{"formula": "substitutional zinc (Zn_Si) near the interface in an amorphous SiO2-on-InGaZnO4 stack, both layers amorphous", "case": "within a-SiO2, 0.5 Å beyond interface 2, first shell of 4 O", "xc": "HISS", "remark": "one site in one model; shallow levels aren't counted; includes a wider rearrangement of the stack", "stable charge with the Fermi level at the VBM of amorphous InGaZnO4 [e]": 0.00, "stable charge with the Fermi level at the CBM of amorphous InGaZnO4 [e]": -2}
{"formula": "an O vacancy with 2 N in place of 2 O beside it near the interface of amorphous Al2O3 on amorphous InGaZnO4", "case": "0.4 Å into the amorphous Al2O3 from interface 2", "xc": "DFT (r2SCAN)", "remark": "one site in one model; shallow levels aren't counted; involves a charge at which two N have bonded as N2 or its anion; the defect moves or rebonds away from this site; includes a wider rearrangement of the stack", "stable charge with the Fermi level at the VBM of amorphous InGaZnO4 [e]": 6}